DFT results

Bi₂HgSnF₅ (space group P1̄) was studied in r2SCAN, where its formation energy equals -1.87 eV/atom.
CsCd4As2I3 (space group P-4m2) (carriers: electrons) was studied in a calculation of masses (PBEsol's bands fitted to HSE06's, without spin-orbit coupling), where its electron mass in HSE06, in the lightest direction equals 0.15 mₑ, its electron mass in HSE06, in the heaviest direction equals 0.22 mₑ, its density-of-states mass of the electrons in HSE06 equals 0.16 mₑ, its assured density-of-states mass of the electrons in HSE06 equals 0.16 mₑ, its complexity factor of the electrons in HSE06 equals 1.0 and its assured complexity factor of the electrons in HSE06 equals 1.0.
CsTlI₂ (space group P4/mmm) was studied in r2SCAN+rVV10, where its volume equals 41.5 Å³/atom.
ZnAlSbSe (space group Pmn2₁) was studied in HSE06, where its formation energy equals -0.56 eV/atom.
Li₂PtBi (space group F4̄3m) was studied in r2SCAN, for the best-conducting or the mean polarisation, where its energy of the lowest plasmon for the best-conducting or the mean polarisation equals 12.83 eV.
Within HSE06, sodium magnesium fluoride (NaMgF₃) (space group P4/mbm) is found to have a theoretical least direct gap of 8.98 eV.
Sm₂VO₄(PO₄) (space group I4̄m2) was studied in r2SCAN (remark: 4f moments left out), where its net magnetic moment equals 0.00 μB/atom.
lithium borohydride (LiBH₄) (space group F4̄3m) was studied in the Bethe-Salpeter equation for an X-ray absorption spectrum (on r2SCAN's bands), where its cross-section at the first peak of the Li K edge by the Bethe-Salpeter equation equals 28.4 Mb.
Within r2SCAN, from the optical spectrum, ThSi2-type barium digermanide is found to have a plasma energy of the free electrons of 2.76 eV.
Within r2SCAN, Li₂SrNi₂Si₂ (space group R3̄m) is found to have a formation energy of -0.34 eV/atom.
Within PBEsol, for the best-conducting or the mean polarisation, Ba₃Ca₄Pt (space group R3̄m) (wavelength: 800, thickness: 10) is found to have an energy of the lowest plasmon for the best-conducting or the mean polarisation of 6.60 eV.
Cd₂ZnTeO₆ (space group R3) was studied in r2SCAN, where its theoretical band gap equals 1.46 eV.
Within r2SCAN, Ac₂ZnO₄ (space group Cmce) is found to have a density-of-states mass of the electrons of 0.62 mₑ, an electron mass in the lightest direction of 0.48 mₑ, an electron mass in the heaviest direction of 0.91 mₑ, an electrons' distance to the next band at their edge of 1.20 eV, a density-of-states mass of the holes of 2.12 mₑ and a hole mass in the lightest direction of 0.47 mₑ.
Within r2SCAN+D4, AgC4N3 (space group Ima2) is found to have a holes' least distance to the next band, among the states near their edge of 0.01 eV, a hole mass in the lightest direction of 1.16 mₑ, a hole mass in the heaviest direction of 6.61 mₑ, a holes' distance to the next band at their edge of 0.35 eV and a mean hole mass within the layers of 1.72 mₑ.
Within r2SCAN+rVV10, InSnTe₂ (space group R3̄m) is found to have a net magnetic moment of 0.00 μB/atom.
Within r2SCAN, MgCo4Ge6 (space group I-42m) is found to have a density of 7.21 g/cm³, an energy above competing phases of 0 meV/atom, a cohesive energy of 4.11 eV/atom and a states at Fermi level of 0.26 per eV per atom.
Within HSE06 with spin-orbit coupling, KAg₂As (space group P4/nmm) is found to have an excess of the least direct gap over the band gap by HSE06 with spin-orbit coupling of 0.11 eV and a narrowing of HSE06's band gap by spin-orbit coupling of 0.02 eV.
SrFeP (space group P4/nmm) was studied in r2SCAN+rVV10, where its volume equals 22.6 Å³/atom.
FLiBe (Li₂BeF₄) (space group I4/m) was studied in r2SCAN+rVV10, where its density equals 1.73 g/cm³ and its cohesive energy equals 4.81 eV/atom.
Within isotropic Eliashberg theory in PBEsol, CaZnSi₂ (space group Cmcm) is found to have a superconducting temperature by isotropic Eliashberg theory of 1.7 K.
Nb2Se9 (space group P-1) was studied in r2SCAN+rVV10, where its density equals 5.21 g/cm³, its energy above competing phases equals -6 meV/atom and its cohesive energy equals 4.03 eV/atom.
Within r2SCAN+rVV10, Na2PtTe2 (space group Immm) is found to have a formation energy of -0.76 eV/atom.
BCN (space group P3m1) was studied in r2SCAN, where its theoretical least direct gap equals 5.68 eV.
BiCuO₂ (space group P2₁/m) was studied in r2SCAN, where its static dielectric constant equals 26.0.